Computed values

DFT (PBEsol) gives ordered Mg₀.₅Zn₀.₂₅Hg₀.₂₅Se (Cm) (+2% strain along [100], no Poisson relaxation) an energy difference ΔE with respect to the unstrained lattice of 2.604 meV per atom and a σ (uniaxial, tension positive) of 1.670 GPa.
MACE-MPA-0 (machine-learned potential) predicts that IrAgCu₂Al₄ (P3m1) (+0.8% strain applied along the [0001] axis) has an energy difference ΔE with respect to the unstrained lattice of 0.543 meV per atom and a σ (uniaxial, tension positive) of 1.393 GPa.